DFT results

According to HSE06 hybrid DFT, N vacancy close to the Si(001)/Si<sub>3</sub>N<sub>4</sub> interface (site in the amorphous Si<sub>3</sub>N<sub>4</sub> film, 0.2 Å off interface 2, CN = 3 (Si)) (remark: one site in one model; this method missed its lab check) has an isotropic Si-29 hyperfine coupling of the atom with the most spin (charge state 0) of -301.8 MHz.
At the rev-vdW-DF2 level, the band of the bend of OH bonded to Ga (6 modes per cell) on GaAs(110) surface with each top-layer Ga capped by one OH and each top-layer As by one H (cell area 1.4 nm²) shows a harmonic wavenumber (intensity-weighted mean) of 845 cm-1.
At the HSE06 hybrid DFT level, near-interface oxygen vacancy in a-HfO<sub>2</sub>/a-InGaZnO<sub>4</sub> (layer: amorphous InGaZnO<sub>4</sub>, distance from interface 1: 2.4 Å, bonded atoms: 1 Ga + 2 In + 1 Zn) (remark: one site in one model; shallow levels aren't counted; includes a wider rearrangement of the stack; a lower structure may be missing) shows a stable charge across the gap of amorphous InGaZnO4 of 2 e.
According to r2SCAN meta-GGA, Hf_In with added H near the a-HfO<sub>2</sub>/a-In<sub>2</sub>O<sub>3</sub> interface (in the amorphous In<sub>2</sub>O<sub>3</sub>, 3.0 Å away from interface 1) (remark: one site in one model; one charge is only metastable; the glass itself may hold the carrier; the same calculation in HSE06 missed its lab check) has a transition level above valence band of amorphous In2O3 (+3/+2) of -0.46 eV.
According to dielectric-dependent range-separated hybrid r2SCAN, phosphorus atom replacing selenium in a free-standing 1T-SnSe<sub>2</sub> monolayer (remark: one charge is never the lowest in HSE06 (negative U); such values missed their lab check) has a transition level above valence band (0/-1) of 1.27 eV, a transition level below conduction band (0/-1) of 1.10 eV and a transition level relative to the vacuum level (0/-1) of -5.78 eV.
At the HSE06 hybrid DFT level, N_O with added H near the a-Al<sub>2</sub>O<sub>3</sub>/a-InGaZnO<sub>4</sub> interface (in the amorphous InGaZnO<sub>4</sub>, 2.5 Å away from interface 1) (remark: one site in one model; the passivant doesn't stay bonded at the defect; its depth differs with its charge) shows a net spin moment (charge state +3) of 1 μB and a largest Hirshfeld spin of one atom, on N (charge state +3) of 0.64 μB.
At the RPBE//rev-vdW-DF2 level, Ta<sub>2</sub>Si (space group I4/mcm, no. 140) (remark: not checked against measurements) shows a harmonic free energy of formation at 200 °C of -0.529 eV/atom, a harmonic free energy of formation at 300 °C of -0.524 eV/atom and a harmonic free energy of formation at 400 °C of -0.520 eV/atom.
According to optB88-vdW//rev-vdW-DF2, dissociation of adsorbed MoI<sub>2</sub> into MoI* and I* on Si-terminated Mo<sub>3</sub>Si(110) (remark: this method puts whole depositions too far uphill) has a reaction energy (each species adsorbed separately) of 0.45 eV.